Simulation summary

Task: estimate the r2SCAN meta-GGA result for tetragonal MoW₆Ta₃ (space group P4/mmm).
Answer: calculated band gap Eg 0.00 eV

Task: estimate the r2SCAN meta-GGA result for tetragonal ordered Hf₀.₇₅Ti₀.₂₅O₂ (001) (space group I4̄2m).
Answer: surface energy per unit area 1.33 J m⁻²

Q: What does r²SCAN+rVV10 give for monoclinic Nb₃CoSe₈ (space group P2/m)?
A: The crystal density is 6.18 g cm⁻³, the energy above the lowest-energy combination of other phases is 84 meV atom⁻¹, the cohesive energy per atom is 4.67 eV atom⁻¹ and the DOS at EF is 0.38 per eV per atom.

Q: What does HSE06 hybrid DFT give for CuMgInTe3 (space group C2221) (carriers: holes)?
A: The HSE06 hole effective mass along the lightest direction is 0.51 m0, the HSE06 hole effective mass along the heaviest direction is 0.61 m0, the assured hole density-of-states effective mass (HSE06) is 0.70 m0, the HSE06 hole complexity factor is 1.5, the assured hole complexity factor calculated with the HSE06 hybrid functional is 1.5 and the smallest HSE06-calculated vertical energy distance from the hole band to the next band near the VB edge is 0.02 eV.

Q: What does r²SCAN+rVV10 give for triclinic In₁₅CuAg₁₆Te₂₄Se₈ (space group P1)?
A: The bulk modulus K is 47 GPa.

Task: estimate the r²SCAN+rVV10 result for CdGaSbTe (space group R3m).
Answer: E_f -0.32 eV atom⁻¹

Task: estimate the G0W0@r²SCAN, before the exciton result for rutile TiO₂ (space group P4₂/mnm).
Answer: calculated G₀W₀ quasiparticle gap (excitonic effects neglected) 3.39 eV

Task: estimate the r²SCAN+rVV10 result for the (100) surface of Ag2GeTe2Se (space group Cmc21).
Answer: surface energy per unit area 0.24 J m⁻²

Task: estimate the r²SCAN+rVV10 result for the (310) surface of Nb3Te (space group Pm-3n).
Answer: E_vac − EF 3.93 eV

Q: What does r2SCAN meta-GGA give for orthorhombic GaTiSi (021) (space group Cmcm)?
A: The surface energy per unit area is 1.63 J m⁻².

Task: estimate the r2SCAN meta-GGA result for triclinic WTa₃Ti₂ (space group P1̄).
Answer: elongation of the equilibrium morphology 1.01, flatness of the equilibrium crystal shape 1.01, fractional area of the dominant set of symmetry-equivalent faces on the Wulff polyhedron 10 %, mean specific surface energy of the Wulff polyhedron 2.55 J m⁻², formation energy of a 5-nanometer particle 0.338 eV atom⁻¹ and equilibrium morphology sphericity 0.96

Task: estimate the r²SCAN+rVV10 result for tetragonal ZrNdSb (space group I4/mmm).
Answer: crystal density 7.41 g cm⁻³, energy above the lowest-energy combination of other phases 0 meV atom⁻¹ and DOS at EF 0.85 per eV per atom

Task: estimate the r²SCAN+rVV10 result for tetragonal In₅AgSe₈ (001) (space group P4̄2m).
Answer: surface energy per unit area 0.30 J m⁻²

Q: What does r²SCAN, against HSE06's band edges give for a Ru dopant on a Si site in orthorhombic Zn₂SiO₄ (space group Pbca)?
A: The donor transition level below the conduction band minimum is 1.91 eV, the acceptor ionization energy is 3.99 eV and the depth ΔE of the deepest defect level from the closer of Ec and Ev is 1.91 eV.

Q: What does r2SCAN meta-GGA give for cubic ZnSc₃O (space group Pm3̄m)?
A: The surface energy of the most stable facet and termination is 1.31 J m⁻² and the work function ϕ of the energetically favoured termination of the easiest-to-form crystal face is 3.07 eV.

Q: What does r²SCAN+rVV10 give for rhombohedral MgK₄F₆ (space group R3̄c)?
A: The E_f is -3.24 eV atom⁻¹.

Task: estimate the band alignment in G0W0 (on r²SCAN's bands) result for tetragonal Zn₂GeSe₄ (101) (space group I4̄2m).
Answer: ionization energy (G0W0) 7.00 eV and EA (G0W0, most stable surface) 4.12 eV

Task: estimate the r²SCANh result for rhombohedral In₁₅Sc₁₆BiO₄₈ (space group R3).
Answer: cell volume per atom 12.2 Å3/atom

Task: estimate the r2SCAN meta-GGA result for orthorhombic Al₂Cu₃La (space group Cmmm).
Answer: ρ(300 K) for 8 nm × 8 nm wire from r2SCAN 22.8 μΩ·cm

Q: What does r2SCAN meta-GGA give for RbPrO2 (space group R-3m)?
A: The ΔE for the lowest-energy site swap of two unlike atoms is 2.76 eV.

Task: estimate the r2SCAN meta-GGA result for the (001) surface of Zr3InC (space group Cmcm).
Answer: surface energy per unit area 1.81 J m⁻²

Task: estimate the r2SCAN meta-GGA result for monoclinic Ga₅As₃Te₃ (space group Cm).
Answer: cell volume per atom 26.5 Å3/atom

Task: estimate the PET-MAD result for orthorhombic Rh₂Si (space group Pnma) (temperature: 1600).
Answer: thermal expansion anisotropy (α_max − α_min along the cell axes) from 300 K to 1600 K in MD with a universal potential 8.1 ppm/°C

Q: What does r2SCAN meta-GGA give for rhombohedral Cu₁₇Y₂ (space group R3̄m)?
A: The magnetic moment is 0.00 μ_B/atom.